According to DFT (r2SCAN), a (100)-oriented surface of Al1 La1 O6 Sr1 Ti1 (#47) has a surface energy per unit area of 1.45 J/m². At the DFT (r2SCAN) level, a (30-31)-oriented surface of Ac1 Al9 Co2 (#191) (spin polarization neglected) shows a surface energy per unit area of 1.42 J/m². According to DFT (r2SCAN), the (001) surface of NdNiSi2 (Cmcm) (no spin) has a surface energy per unit area of 1.43 J/m². At the r2SCAN+rVV10 level, a (210)-oriented surface of Ag1 Cs1 Hf1 Te3 (#11) shows a surface energy per unit area of 0.39 J/m². At the r2SCAN+rVV10 level, the (40-3) surface of CdBe3S4 (P21) shows a surface energy per unit area of 0.67 J/m². According to DFT (r2SCAN), a (110)-oriented surface of B1 Cd2 O5 Tl1 (#12) (remark: may be polar) has a surface energy per unit area of 0.97 J/m². According to DFT (r2SCAN), a (10-1)-oriented surface of Ca7 F48 Li1 Mg16 (#1) (remark: may be polar) has a surface energy per unit area of 0.58 J/m². According to DFT (r2SCAN), a (017)-oriented surface of Ru4 Si3 (#62) has a surface energy per unit area of 2.11 J/m². At the DFT (PBEsol) level, a (01-18)-oriented surface of C4 Sc1 Ta3 (#166) shows a surface energy per unit area of 1.76 J/m². According to r2SCAN+rVV10, a (101)-oriented surface of As2 Mg4 O1 (#139) has a surface energy per unit area of 0.98 J/m². According to DFT (r2SCAN), a (10-13)-oriented surface of Co3 Ni3 Ti2 (#187) has a surface energy per unit area of 2.47 J/m². At the DFT (r2SCAN) level, a (104)-oriented surface of Mn1 Mo1 N2 (#57) shows a surface energy per unit area of 2.28 J/m². At the r2SCAN+rVV10 level, a (130)-oriented surface of Cd14 Sn1 Te16 (#8) shows a surface energy per unit area of 0.41 J/m². According to r2SCAN+rVV10, a (110)-oriented surface of Ba6 Ge4 K2 Te5 (#5) (remark: perhaps lowered by a distortion) has a surface energy per unit area of 0.48 J/m². At the DFT (r2SCAN) level, a (311)-oriented surface of Cs1 O6 W2 (#227) shows a surface energy per unit area of 0.66 J/m². According to DFT (r2SCAN), the (11-2) surface of MnAg3Au2 (C2/m) has a surface energy per unit area of 0.94 J/m².